RuSSn (P2_1/c); r²SCAN; elastic constant C11 193 GPa; elastic constant C12 92.6 GPa; elastic constant C13 66.7 GPa; elastic constant C22 227 GPa; elastic constant C23 82.1 GPa; elastic constant C33 211 GPa
In7Sr2 (P-3m1); r²SCAN; elastic shear modulus 13.8 GPa; tensile modulus 37.1 GPa; Poisson's coefficient ν 0.35; density ρ 6.37 g/cm3; bulk modulus of elasticity 41.2 GPa; universal anisotropy index (5G_V/GR + KV/KR − 6) 0.88